DFT-LDA gives PtZn (P63/mmc) (on the lattice of PtSn) (remark: doubtful) a density of states N(E) averaged over approximately EF ± 0.2 eV of 0.365 states/eV per atom.
GGA-PBE gives B1 ScN (under biaxial strain of +1.5% in the (001) plane) a density of states N(E) averaged over approximately EF ± 0.2 eV of 0.019 states/eV per atom, a strain energy per atom of 6.304 meV atom⁻¹ and an avg. in-plane stress (+ = tension) of 5.676 GPa.